non-crystalline Ga-Zn oxide of metal composition Ga:Zn = 1:1, O atom (neighbours Ga at 1.84 Å (which has 4 O), Zn at 1.93 Å (4 O), Zn at 2.12 Å (4 O), Zn at 2.20 Å (4 O)), defect-free, quenched sample 8, 1 eV broadening, energy scale calibrated to ZnO's measured peak by r2SCAN with half a core hole (remark: such values missed their lab check; a learned potential made the glass) => O K-edge onset energy (σ = 0.25 Mb) 532.52 eV, center of mass of the O K-edge XAS spectrum between 528 and 548 eV 538.88 eV, 1st peak energy in O K-XANES (of 4 peaks) 535.3 eV, energy position of oxygen K-edge XANES peak 2 of 4 537.0 eV, O K-edge XANES peak position (peak 3 of 4) 541.7 eV, energy of the 4th of 4 peaks in the oxygen K-edge X-ray absorption spectrum 545.6 eV
non-crystalline In-Zn oxide of metal composition In:Zn = 1:5, O atom (neighbours Zn at 1.89 Å (which has 3 O), Zn at 1.94 Å (3 O), Zn at 1.99 Å (4 O), In at 2.23 Å (6 O); 3.45 Å from the defect) at an O vacancy (charge +2; the missing O was bonded to 4 Zn; nearest metals Zn at 2.1 Å, Zn at 2.5 Å, Zn at 2.6 Å, Zn at 2.7 Å and Zn at 3.7 Å), 1 eV broadening, energy scale calibrated to ZnO's measured peak by r2SCAN with half a core hole (remark: such values missed their lab check; a learned potential made the glass; includes a lasting rearrangement of the glass) => O K-edge onset energy (σ = 0.25 Mb) 531.75 eV, center of mass of the O K-edge XAS spectrum between 528 and 548 eV 538.94 eV, 1st peak energy in O K-XANES (of 3 peaks) 534.5 eV, energy position of oxygen K-edge XANES peak 2 of 3 537.2 eV, O K-edge XANES peak position (peak 3 of 3) 540.0 eV
a-InGaZnO (In:Ga:Zn = 1:3:6), O atom (neighbours Ga at 1.85 Å (which has 4 O), Zn at 1.97 Å (3 O), Zn at 2.04 Å (5 O), Zn at 2.21 Å (4 O); 2.92 Å from the defect) at an O vacancy (charge 0; the missing O was bonded to 1 Ga and 3 Zn; nearest metals Ga at 1.6 Å, Zn at 1.6 Å, Zn at 2.1 Å, Zn at 2.4 Å and Ga at 3.4 Å), 1 eV broadening, energy scale calibrated to ZnO's measured peak by r2SCAN with a full core hole (remark: such values missed their lab check; a learned potential made the glass) => O K-edge onset energy (σ = 0.25 Mb) 532.07 eV, center of mass of the O K-edge XAS spectrum between 528 and 548 eV 538.91 eV, 1st peak energy in O K-XANES (of 4 peaks) 535.1 eV, energy position of oxygen K-edge XANES peak 2 of 4 537.7 eV, O K-edge XANES peak position (peak 3 of 4) 543.2 eV, energy of the 4th of 4 peaks in the oxygen K-edge X-ray absorption spectrum 546.4 eV
amorphous In-Ga oxide (In:Ga = 1:2), O atom (neighbours Ga at 1.89 Å (which has 5 O), In at 2.06 Å (5 O), In at 2.13 Å (5 O)), defect-free, quenched sample 5, 1 eV broadening, energy scale calibrated to ZnO's measured peak by r2SCAN with half a core hole (remark: such values missed their lab check; a learned potential made the glass) => O K-edge onset energy (σ = 0.25 Mb) 531.83 eV, center of mass of the O K-edge XAS spectrum between 528 and 548 eV 538.63 eV, 1st peak energy in O K-XANES (of 2 peaks) 536.2 eV, energy position of oxygen K-edge XANES peak 2 of 2 538.7 eV
a-InGaZnO (In:Ga:Zn = 3:1:1), O atom (neighbours In at 2.07 Å (which has 4 O), Zn at 2.08 Å (4 O), In at 2.16 Å (6 O), In at 2.21 Å (6 O)), defect-free, quenched sample 7, 1 eV broadening, energy scale calibrated to ZnO's measured peak by LAK with a full core hole on r2SCAN geometries (remark: such values missed their lab check; a learned potential made the glass) => O K-edge onset energy (σ = 0.25 Mb) 531.55 eV, center of mass of the O K-edge XAS spectrum between 528 and 548 eV 538.43 eV, 1st peak energy in O K-XANES (of 2 peaks) 534.1 eV, energy position of oxygen K-edge XANES peak 2 of 2 537.6 eV
amorphous InGaZnO4 (cooled at 270 K/ps), O atom (neighbours Zn at 1.98 Å (which has 4 O), Zn at 2.11 Å (3 O), In at 2.13 Å (6 O), In at 2.16 Å (5 O); 2.82 Å from the defect) at an O vacancy (charge 0; the missing O was bonded to 2 In and 1 Zn; nearest metals Zn at 1.7 Å, In at 1.8 Å, In at 2.3 Å, Ga at 3.2 Å and Ga at 3.2 Å), 1 eV broadening, energy scale calibrated to ZnO's measured peak by r2SCAN with a full core hole (remark: such values missed their lab check; a learned potential made the glass) => O K-edge onset energy (σ = 0.25 Mb) 531.62 eV, center of mass of the O K-edge XAS spectrum between 528 and 548 eV 538.23 eV, 1st peak energy in O K-XANES (of 3 peaks) 533.7 eV, energy position of oxygen K-edge XANES peak 2 of 3 535.8 eV, O K-edge XANES peak position (peak 3 of 3) 537.7 eV
a-InGaZnO (In:Ga:Zn = 3:2:1), O atom (neighbours Ga at 1.89 Å (which has 4 O), In at 2.22 Å (6 O), Zn at 2.25 Å (5 O), In at 2.46 Å (6 O), In at 2.54 Å (4 O); 3.01 Å from the defect) at an O vacancy (charge 0; the missing O was bonded to 1 In, 1 Ga and 1 Zn; nearest metals In at 1.8 Å, Ga at 2.5 Å, Zn at 2.6 Å, Zn at 2.7 Å and In at 3.3 Å), 1 eV broadening, energy scale calibrated to ZnO's measured peak by r2SCAN with a full core hole (remark: such values missed their lab check; a learned potential made the glass; it may ionize in a larger cell) => O K-edge onset energy (σ = 0.25 Mb) 531.17 eV, center of mass of the O K-edge XAS spectrum between 528 and 548 eV 538.15 eV, 1st peak energy in O K-XANES (of 4 peaks) 533.5 eV, energy position of oxygen K-edge XANES peak 2 of 4 535.5 eV, O K-edge XANES peak position (peak 3 of 4) 537.4 eV, energy of the 4th of 4 peaks in the oxygen K-edge X-ray absorption spectrum 541.2 eV
non-crystalline Ga-Zn oxide of metal composition Ga:Zn = 5:1, O atom (neighbours Ga at 1.82 Å (which has 4 O), Ga at 1.83 Å (4 O), Zn at 2.02 Å (5 O)), defect-free, quenched sample 3, 1 eV broadening, energy scale calibrated to ZnO's measured peak by r2SCAN with half a core hole (remark: such values missed their lab check; a learned potential made the glass) => O K-edge onset energy (σ = 0.25 Mb) 532.93 eV, center of mass of the O K-edge XAS spectrum between 528 and 548 eV 538.95 eV, 1st peak energy in O K-XANES (of 2 peaks) 535.8 eV, energy position of oxygen K-edge XANES peak 2 of 2 538.2 eV
amorphous In-Ga-Zn oxide (In:Ga:Zn = 1:4:1), O atom (of those within 4 Å) whose 1s level changes most at an O vacancy (charge +2) by LAK with a full core hole on r2SCAN geometries (remark: such values missed their lab check; a learned potential made the glass; most sites include a lasting rearrangement of the glass) => 34-site average of the O K-shell photoabsorption threshold E_th (0.25 Mb crossing, 1 eV smearing, calibrated to the experimental ZnO peak position) 532.13 eV, O K-edge onset (σ = 0.25 Mb, 1 eV broadening, calibrated to expt. ZnO peak, min. of 34 sites) 531.13 eV, onset energy E_onset of the O K absorption edge at 0.25 Mb (largest of 34 site values, 1 eV broadening, calibrated against the measured ZnO peak) 533.27 eV, 1σ width of the distribution of O K-edge absorption onset energies over 34 sites 0.55 eV, site-averaged oxygen K-edge X-ray absorption onset for the 4 atoms bound to 2 gallium and 1 zinc (taken at 0.25 Mb after 1 eV broadening and calibration to the experimental peak of ZnO) 532.01 eV, 11-site average of the K-shell photoabsorption threshold E_th of O in 3-fold Ga coordination (0.25 Mb crossing, 1 eV smearing, calibrated to the experimental ZnO peak position) 532.47 eV
amorphous In-Zn oxide (In:Zn = 5:1), O atom (neighbours Zn at 1.92 Å (which has 4 O), Zn at 2.07 Å (5 O), In at 2.08 Å (5 O)), defect-free, quenched sample 7, 1 eV broadening, energy scale calibrated to ZnO's measured peak by r2SCAN with half a core hole (remark: such values missed their lab check; a learned potential made the glass) => O K-edge onset energy (σ = 0.25 Mb) 531.09 eV, center of mass of the O K-edge XAS spectrum between 528 and 548 eV 538.29 eV, X-ray energy at which the O K-edge absorption has its only peak 534.6 eV
non-crystalline In-Ga oxide of metal composition In:Ga = 2:1, O atom (neighbours Ga at 1.82 Å (which has 5 O), Ga at 1.91 Å (6 O), In at 2.15 Å (6 O)), defect-free, quenched sample 3, 1 eV broadening, energy scale calibrated to ZnO's measured peak by r2SCAN with a full core hole (remark: such values missed their lab check; a learned potential made the glass) => O K-edge onset energy (σ = 0.25 Mb) 532.17 eV, center of mass of the O K-edge XAS spectrum between 528 and 548 eV 539.09 eV, 1st peak energy in O K-XANES (of 2 peaks) 534.9 eV, energy position of oxygen K-edge XANES peak 2 of 2 539.6 eV
amorphous In-Zn oxide (In:Zn = 1:2), O atom (neighbours Zn at 1.91 Å (which has 4 O), Zn at 1.96 Å (4 O), Zn at 2.00 Å (4 O), In at 2.18 Å (5 O)), defect-free, quenched sample 1, 1 eV broadening, energy scale calibrated to ZnO's measured peak by LAK with a full core hole on r2SCAN geometries (remark: such values missed their lab check; a learned potential made the glass) => O K-edge onset energy (σ = 0.25 Mb) 531.97 eV, center of mass of the O K-edge XAS spectrum between 528 and 548 eV 538.57 eV, 1st peak energy in O K-XANES (of 2 peaks) 534.6 eV, energy position of oxygen K-edge XANES peak 2 of 2 536.8 eV
amorphous In-Ga-Zn oxide (In:Ga:Zn = 2:1:2), O atom (neighbours Zn at 2.01 Å (which has 4 O), In at 2.03 Å (4 O), In at 2.10 Å (5 O)), defect-free, quenched sample 6, 1 eV broadening, energy scale calibrated to ZnO's measured peak by r2SCAN with half a core hole (remark: such values missed their lab check; a learned potential made the glass) => O K-edge onset energy (σ = 0.25 Mb) 530.88 eV, center of mass of the O K-edge XAS spectrum between 528 and 548 eV 538.49 eV, 1st peak energy in O K-XANES (of 5 peaks) 532.8 eV, energy position of oxygen K-edge XANES peak 2 of 5 536.5 eV, O K-edge XANES peak position (peak 3 of 5) 538.1 eV, energy of the 4th of 5 peaks in the oxygen K-edge X-ray absorption spectrum 543.3 eV
a-InGaZnO (In:Ga:Zn = 2:3:1), O atom (neighbours Ga at 1.81 Å (which has 4 O), Ga at 1.86 Å (4 O), In at 2.12 Å (6 O); 2.06 Å from the defect) at an O vacancy (charge +2; the missing O was bonded to 1 In and 2 Ga; nearest metals Ga at 2.3 Å, Ga at 2.4 Å, In at 2.6 Å, Zn at 2.8 Å and Ga at 3.1 Å), 1 eV broadening, energy scale calibrated to ZnO's measured peak by r2SCAN with half a core hole (remark: such values missed their lab check; a learned potential made the glass; includes a lasting rearrangement of the glass) => O K-edge onset energy (σ = 0.25 Mb) 532.96 eV, center of mass of the O K-edge XAS spectrum between 528 and 548 eV 539.19 eV, 1st peak energy in O K-XANES (of 3 peaks) 535.5 eV, energy position of oxygen K-edge XANES peak 2 of 3 540.0 eV, O K-edge XANES peak position (peak 3 of 3) 543.9 eV
non-crystalline In-Ga oxide of metal composition In:Ga = 1:1, O atom (neighbours Ga at 1.90 Å (which has 4 O), In at 2.11 Å (5 O), In at 2.22 Å (6 O), Ga at 2.34 Å (6 O)), defect-free, quenched sample 6, 1 eV broadening, energy scale calibrated to ZnO's measured peak by r2SCAN with half a core hole (remark: such values missed their lab check; a learned potential made the glass) => O K-edge onset energy (σ = 0.25 Mb) 531.75 eV, center of mass of the O K-edge XAS spectrum between 528 and 548 eV 538.69 eV, 1st peak energy in O K-XANES (of 4 peaks) 534.2 eV, energy position of oxygen K-edge XANES peak 2 of 4 537.1 eV, O K-edge XANES peak position (peak 3 of 4) 540.3 eV, energy of the 4th of 4 peaks in the oxygen K-edge X-ray absorption spectrum 542.8 eV
amorphous Ga-Zn oxide (Ga:Zn = 1:5), O atom (of a hydroxyl; neighbours Zn at 1.94 Å (which has 4 O), Zn at 2.08 Å (4 O), Zn at 2.12 Å (4 O); H at 0.967 Å; 0.97 Å from the defect) at interstitial H (charge +1; as a hydroxyl; nearest metals Zn at 2.4 Å, Zn at 2.6 Å, Zn at 2.6 Å, Zn at 2.6 Å and Zn at 2.7 Å), 1 eV broadening, energy scale calibrated to ZnO's measured peak by r2SCAN with a full core hole (remark: such values missed their lab check; a learned potential made the glass) => O K-edge onset energy (σ = 0.25 Mb) 533.58 eV, center of mass of the O K-edge XAS spectrum between 528 and 548 eV 539.50 eV, 1st peak energy in O K-XANES (of 3 peaks) 535.2 eV, energy position of oxygen K-edge XANES peak 2 of 3 537.9 eV, O K-edge XANES peak position (peak 3 of 3) 544.9 eV
non-crystalline In-Zn oxide of metal composition In:Zn = 2:1, O atom (neighbours Zn at 2.04 Å (which has 4 O), In at 2.11 Å (5 O), In at 2.20 Å (6 O), In at 2.57 Å (6 O)), defect-free, quenched sample 2, 1 eV broadening, energy scale calibrated to ZnO's measured peak by r2SCAN with half a core hole (remark: such values missed their lab check; a learned potential made the glass) => O K-edge onset energy (σ = 0.25 Mb) 531.05 eV, center of mass of the O K-edge XAS spectrum between 528 and 548 eV 537.99 eV, 1st peak energy in O K-XANES (of 2 peaks) 533.1 eV, energy position of oxygen K-edge XANES peak 2 of 2 537.5 eV
a-InGaZnO (In:Ga:Zn = 5:1:6), O atom (neighbours Ga at 1.85 Å (which has 4 O), Zn at 1.97 Å (4 O), Zn at 2.10 Å (4 O), In at 2.24 Å (6 O); 3.59 Å from the defect) at an O vacancy (charge 0; the missing O was bonded to 2 In and 2 Zn; nearest metals In at 1.8 Å, In at 1.9 Å, Zn at 2.0 Å, Zn at 2.6 Å and Ga at 3.7 Å), 1 eV broadening, energy scale calibrated to ZnO's measured peak by r2SCAN with a full core hole (remark: such values missed their lab check; a learned potential made the glass) => O K-edge onset energy (σ = 0.25 Mb) 532.50 eV, center of mass of the O K-edge XAS spectrum between 528 and 548 eV 538.59 eV, 1st peak energy in O K-XANES (of 3 peaks) 535.7 eV, energy position of oxygen K-edge XANES peak 2 of 3 537.8 eV, O K-edge XANES peak position (peak 3 of 3) 545.4 eV
amorphous Ga-Zn oxide (Ga:Zn = 2:1), O atom (neighbours Ga at 1.83 Å (which has 4 O), Ga at 1.85 Å (4 O), Zn at 1.98 Å (4 O)), defect-free, quenched sample 6, 1 eV broadening, energy scale calibrated to ZnO's measured peak by LAK with a full core hole on r2SCAN geometries (remark: such values missed their lab check; a learned potential made the glass) => O K-edge onset energy (σ = 0.25 Mb) 532.55 eV, center of mass of the O K-edge XAS spectrum between 528 and 548 eV 538.80 eV, 1st peak energy in O K-XANES (of 3 peaks) 534.3 eV, energy position of oxygen K-edge XANES peak 2 of 3 539.4 eV, O K-edge XANES peak position (peak 3 of 3) 542.9 eV
a-InGaZnO (In:Ga:Zn = 4:2:3), O atom (neighbours Ga at 1.97 Å (which has 5 O), Zn at 2.06 Å (5 O), In at 2.17 Å (6 O), In at 2.20 Å (5 O)), defect-free, quenched sample 6, 1 eV broadening, energy scale calibrated to ZnO's measured peak by r2SCAN with a full core hole (remark: such values missed their lab check; a learned potential made the glass) => O K-edge onset energy (σ = 0.25 Mb) 531.84 eV, center of mass of the O K-edge XAS spectrum between 528 and 548 eV 538.80 eV, 1st peak energy in O K-XANES (of 3 peaks) 534.2 eV, energy position of oxygen K-edge XANES peak 2 of 3 538.2 eV, O K-edge XANES peak position (peak 3 of 3) 540.8 eV